Simulation summary

tetragonal Hf<sub>3</sub>Sc<sub>3</sub>Ru<sub>4</sub>Ir<sub>2</sub> (space group P4/mmm)
functional: SevenNet-l3i5 (machine-learned potential)
compression modulus: 195 GPa

orthorhombic WCu<sub>6</sub>Ti<sub>5</sub> (space group Cmmm)
functional: r2SCAN+D3(BJ)
ΔH<sub>f</sub>: 0.02 eV atom⁻¹

AuGa2PSe2 (space group I-4m2)
functional: DFT-LDA
ΔH<sub>f</sub>: -0.29 eV atom⁻¹

Pb3Ti2SnO9 (space group Cm), -3% uniaxial strain along [001]
functional: revTPSS
directionally averaged hole effective mass (harmonic mean): 0.602 m0

hexagonal Hf<sub>5</sub>Ga<sub>3</sub> (space group P6<sub>3</sub>/mcm), biaxial ε<sub>∥</sub> = +1.6%, (0001) plane
functional: optB88-vdW
mean density of states in a window of roughly ±0.4 eV centred on E<sub>F</sub>: 0.802 states/eV per atom

rhombohedral CaYB<sub>2</sub>S<sub>6</sub> (space group R-3)
functional: SevenNet-0 (machine-learned potential)
compression modulus: 44 GPa

cubic Kr (krypton) (space group Fm-3m), under an applied pressure of 1.5 GPa
functional: r2SCAN+D4
mean atomic volume: 37.0 A^3/atom

monoclinic AuBi<sub>3</sub>O<sub>6</sub> (space group P2/m)
functional: GGA-PBEsol
compression modulus: 90 GPa

rhombohedral TlCoF<sub>6</sub> (space group R-3)
functional: DFT-LDA
degree of spin polarisation around E<sub>F</sub>: -97.31 %
largest local spin magnetic moment μ<sub>spin</sub>: 2.997 μB

tetragonal La<sub>2</sub>Rh<sub>4</sub>FeAs<sub>3</sub> (space group P-4m2)
functional: GGA-PBEsol
magnetic moment: 0.30 μB/atom

trigonal ordered Ta<sub>0.5</sub>Nb<sub>0.5</sub>C (space group P-3m1), under an applied pressure of 12 GPa
functional: r²SCAN
remark: doubtful
mean density of states in a window of roughly ±0.2 eV centred on E<sub>F</sub>: 0.445 states/eV per atom

monoclinic Ge<sub>6</sub>Se<sub>5</sub>Te (space group C2/m), under an applied pressure of 4 GPa
functional: HSE
calculated E<sub>g</sub>: 0.00 eV

Nb4V (space group I4/m)
functional: r²SCAN
mean atomic volume: 17.1 A^3/atom

cubic VW (space group Pm-3m)
functional: MACE-MPA-0 (machine-learned potential)
Debye temperature from elastic wave velocities: 324.1 K

tetragonal Sr<sub>2</sub>OTe (space group P4/nmm), under an applied pressure of 2 GPa
functional: evGW0@r2SCAN
calculated E<sub>g</sub>: 3.36 eV

HfTiC (space group R3m)
functional: SevenNet-l3i5 (machine-learned potential)
mean atomic volume: 15.3 A^3/atom